Computed values

PBEsol predicts that CoPtAs (P4/nmm) has a volume of 13.5 Å³/atom.